molybdenum mononitride (space group P6₃/mmc), +2.4% biaxial (112̄0) strain at constant perpendicular cell length
functional: DFT-PBEsol
remark: without LO-TO splitting
highest zone-center phonon frequency: 546 cm-1

Ta₂Mo₃IrAl₂ (space group P4mm)
functional: DFT-PBEsol
volume: 15.5 Å³/atom

Ta₅WN₆ (space group P6̄)
functional: N12
formation energy: -0.91 eV/atom

BaCa (space group Pm-3m)
functional: HSE03
computed band gap: 0.00 eV

MnZn₂CoSe₄ (space group P4̄2m), uniaxial [001] strain of +1.5%, laterally clamped
functional: DFT-PBEsol
remark: doubtful
density of states within about 0.2 eV of the Fermi level: 0.569 states/eV per atom
spin polarisation near the Fermi level: 100 %
largest spin moment on one atom: 3.392 μB
energy relative to the unstrained cell: 0.843 meV/atom
uniaxial stress, positive in tension: 0.615 GPa

Cs₂SiH₆ (space group Fm3̄m)
functional: DFT-PBEsol
Poisson's ratio (Hill average): 0.284
longitudinal speed of sound in a polycrystal: 3.017 km/s
transverse speed of sound in a polycrystal: 1.658 km/s
elastic Debye temperature: 217.6 K

WPd₃In₂ (space group P4/mmm)
functional: DFT (LDA)
density of states within about 0.2 eV of the Fermi level: 0.553 states/eV per atom

Sn₂Si₄GeC (space group Cmm2)
functional: DFT-PBEsol
density of states within about 0.4 eV of the Fermi level: 0.172 states/eV per atom
shear modulus (Hill average): 43.78 GPa
Young's modulus (Hill average): 111.9 GPa
highest zone-centre vibration of the computed cell: 563.9 cm⁻¹
energy of mixing from Sn2Si5C and Sn2Ge5C in the Cmm2 structure: -10.02 meV/atom
Poisson's ratio (Hill average): 0.278